MACE-MPA-0 (machine-learned potential) predicts that Pd2CoFe3 (space group P4/mmm) has an elastic constant C44 of 99.34 GPa, a Poisson's ratio (Hill average) of 0.325, a longitudinal speed of sound in a polycrystal of 5.225 km/s, a transverse speed of sound in a polycrystal of 2.663 km/s and an elastic Debye temperature of 375.3 K.